[r²SCAN] Ba₇Nb₄MoO₂₀ in P3m1: n-type DOS effective mass = 18 m₀, effective density of states at the conduction band edge at 300 K = 1.9e+21 cm^-3, ΔE to next CB = 0.00 eV, hole effective mass = 4.9 m₀, hole density-of-states effective mass = 6.6 m₀, N_v at 300 K = 4.2e+20 cm^-3
[r2SCAN+U] ZnMn₂O₄ in Cm: n-type DOS effective mass = 2.5 m₀, effective density of states at the conduction band edge at 300 K = 9.8e+19 cm^-3, energy separation to the next conduction band of the same spin = 0.39 eV, hole effective mass = 2.5 m₀, hole density-of-states effective mass = 3.6 m₀, N_v at 300 K = 1.7e+20 cm^-3
[r2SCAN+rVV10] C22H14N8O14 in P-1: n-type DOS effective mass = 11 m₀, effective density of states at the conduction band edge at 300 K = 9.6e+20 cm^-3, ΔE to next CB = 0.01 eV, hole effective mass = 7.9 m₀, hole density-of-states effective mass = 7.0 m₀, N_v at 300 K = 4.7e+20 cm^-3
[r²SCAN] NaRa2ReO6 in Fm-3m: n-type DOS effective mass = 2.2 m₀, effective density of states at the conduction band edge at 300 K = 8.2e+19 cm^-3, ΔE to next CB = 0.75 eV, hole effective mass = 3.4 m₀, hole density-of-states effective mass = 14 m₀, N_v at 300 K = 1.3e+21 cm^-3
[r²SCAN] Fr3PdF5 in P4/mbm: n-type DOS effective mass = 35 m₀, effective density of states at the conduction band edge at 300 K = 5.2e+21 cm^-3, ΔE to next CB = 0.00 eV, hole density-of-states effective mass = 39 m₀, N_v at 300 K = 6e+21 cm^-3, energy offset between the first and second valence bands = 0.00 eV
[r2SCAN+rVV10] C₁₂H₁₉CuN₅O₂S in P1̄: n-type DOS effective mass = 16 m₀, effective density of states at the conduction band edge at 300 K = 1.6e+21 cm^-3, energy separation to the next conduction band of the same spin = 0.19 eV, hole density-of-states effective mass = 15 m₀, N_v at 300 K = 1.4e+21 cm^-3, ΔE to next VB (same spin) = 0.67 eV
[r²SCAN] Cu₂CdGeSeS₃ in Cm: n-type DOS effective mass = 0.13 m₀, effective density of states at the conduction band edge at 300 K = 1.1e+18 cm^-3, ΔE to next CB = 1.47 eV, hole effective mass = 0.90 m₀, hole density-of-states effective mass = 1.9 m₀, N_v at 300 K = 6.6e+19 cm^-3
[r²SCAN] NbSiO₄ in I4₁/amd: n-type DOS effective mass = 5.5 m₀, effective density of states at the conduction band edge at 300 K = 3.2e+20 cm^-3, energy separation to the next conduction band of the same spin = 0.00 eV, hole effective mass = 1.7 m₀, hole density-of-states effective mass = 1.7 m₀, N_v at 300 K = 5.7e+19 cm^-3
[r²SCAN] Cs₂NaZrOF₅ in I4mm: n-type DOS effective mass = 8.0 m₀, effective density of states at the conduction band edge at 300 K = 5.7e+20 cm^-3, ΔE to next CB = 0.76 eV, hole effective mass = 3.4 m₀, hole density-of-states effective mass = 23 m₀, N_v at 300 K = 2.8e+21 cm^-3
[r2SCAN+rVV10] C₂₈H₂₂Cl₂N₄O₈Re₂ in P1̄: n-type DOS effective mass = 11 m₀, effective density of states at the conduction band edge at 300 K = 9.8e+20 cm^-3, ΔE to next CB = 0.03 eV, hole density-of-states effective mass = 16 m₀, N_v at 300 K = 1.6e+21 cm^-3, energy offset between the first and second valence bands = 0.03 eV
[r²SCAN] K₃Cr(O₂)₄ in I4̄2m: n-type DOS effective mass = 6.6 m₀, effective density of states at the conduction band edge at 300 K = 4.3e+20 cm^-3, energy separation to the next conduction band of the same spin = 0.00 eV, E_CBM(opposite spin) − E_CBM = 0.04 eV, hole effective mass = 5.7 m₀, hole density-of-states effective mass = 7.6 m₀
[r2SCAN+rVV10] Tl₂CaThSe₄ in P2/m: n-type DOS effective mass = 3.4 m₀, effective density of states at the conduction band edge at 300 K = 1.6e+20 cm^-3, ΔE to next CB = 0.28 eV, hole effective mass = 0.40 m₀, hole density-of-states effective mass = 0.44 m₀, N_v at 300 K = 7.2e+18 cm^-3
[r2SCAN+rVV10] C₂₀H₃₆N₂O₄ in P1̄: n-type DOS effective mass = 8.8 m₀, effective density of states at the conduction band edge at 300 K = 6.6e+20 cm^-3, ΔE to next CB = 1.00 eV, hole effective mass = 31 m₀, hole density-of-states effective mass = 17 m₀, N_v at 300 K = 1.7e+21 cm^-3
[r2SCAN+U] Y3MoO6 in R-3: n-type DOS effective mass = 0.53 m₀, effective density of states at the conduction band edge at 300 K = 9.6e+18 cm^-3, energy separation to the next conduction band of the same spin = 0.15 eV, hole density-of-states effective mass = 16 m₀, N_v at 300 K = 1.6e+21 cm^-3, ΔE to next VB (same spin) = 0.12 eV
[r2SCAN+rVV10] CsTlNbCl₆ in C2/c: n-type DOS effective mass = 7.9 m₀, effective density of states at the conduction band edge at 300 K = 5.5e+20 cm^-3, energy separation to the next conduction band of the same spin = 0.00 eV, E_CBM(opposite spin) − E_CBM = 0.45 eV, hole effective mass = 5.1 m₀, hole density-of-states effective mass = 3.2 m₀
[r2SCAN+rVV10] Ba₃InCmS₆ in R3̄c: n-type DOS effective mass = 0.79 m₀, effective density of states at the conduction band edge at 300 K = 1.8e+19 cm^-3, energy separation to the next conduction band of the same spin = 0.10 eV, hole effective mass = 2.6 m₀, hole density-of-states effective mass = 3.7 m₀, N_v at 300 K = 1.8e+20 cm^-3
[r2SCAN+rVV10] Tl₃OAt in P6₃/mmc: n-type DOS effective mass = 0.81 m₀, effective density of states at the conduction band edge at 300 K = 1.8e+19 cm^-3, ΔE to next CB = 0.25 eV, hole effective mass = 0.40 m₀, hole density-of-states effective mass = 0.84 m₀, N_v at 300 K = 1.9e+19 cm^-3
[r2SCAN+U] V₂SbO₆ in P4₂nm: n-type DOS effective mass = 16 m₀, effective density of states at the conduction band edge at 300 K = 1.6e+21 cm^-3, energy separation to the next conduction band of the same spin = 0.19 eV, hole effective mass = 2.6 m₀, hole density-of-states effective mass = 3.3 m₀, N_v at 300 K = 1.5e+20 cm^-3
[r2SCAN+U] MnCrTi3(PO4)6 in P1: n-type DOS effective mass = 5.0 m₀, effective density of states at the conduction band edge at 300 K = 2.8e+20 cm^-3, energy separation to the next conduction band of the same spin = 2.33 eV, E_CBM(opposite spin) − E_CBM = 2.00 eV, hole effective mass = 11 m₀, hole density-of-states effective mass = 8.1 m₀
[r2SCAN+U] ZnNiGe2O6 in P21/c: n-type DOS effective mass = 0.33 m₀, effective density of states at the conduction band edge at 300 K = 4.7e+18 cm^-3, energy separation to the next conduction band of the same spin = 1.60 eV, hole effective mass = 4.0 m₀, hole density-of-states effective mass = 5.8 m₀, N_v at 300 K = 3.5e+20 cm^-3
[r2SCAN+rVV10] CsKZrCl₆ in P3̄1c: n-type DOS effective mass = 12 m₀, effective density of states at the conduction band edge at 300 K = 9.9e+20 cm^-3, ΔE to next CB = 0.00 eV, hole effective mass = 21 m₀, hole density-of-states effective mass = 19 m₀, N_v at 300 K = 2.1e+21 cm^-3
[r2SCAN+rVV10] Na₃NdHo₂Se₆ in C2/m: n-type DOS effective mass = 1.3 m₀, effective density of states at the conduction band edge at 300 K = 3.7e+19 cm^-3, ΔE to next CB = 0.41 eV, hole effective mass = 0.84 m₀, hole density-of-states effective mass = 1.5 m₀, N_v at 300 K = 4.7e+19 cm^-3
[r²SCAN] La₅GdN₆ in P1: n-type DOS effective mass = 1.5 m₀, effective density of states at the conduction band edge at 300 K = 4.4e+19 cm^-3, energy separation to the next conduction band of the same spin = 0.36 eV, E_CBM(opposite spin) − E_CBM = 0.02 eV, hole effective mass = 0.74 m₀, hole density-of-states effective mass = 0.92 m₀
[r2SCAN+rVV10] C₁₄H₁₀Cl₄ in P2₁: n-type DOS effective mass = 6.7 m₀, effective density of states at the conduction band edge at 300 K = 4.3e+20 cm^-3, ΔE to next CB = 0.00 eV, hole effective mass = 4.6 m₀, hole density-of-states effective mass = 4.9 m₀, N_v at 300 K = 2.7e+20 cm^-3